According to r²SCAN, MgHgS2 [Pmc21] has an a of 4.117 angstrom, a b-axis length of 7.054 angstrom, a unit-cell parameter c of 6.687 angstrom, a ρ of 4.943 g/cm^3, an average distance from each atom to its closest neighbor of 2.479 angstrom and a mean nearest-neighbour (NN) distance of magnesium for a coordination number of 4 of 2.451 angstrom.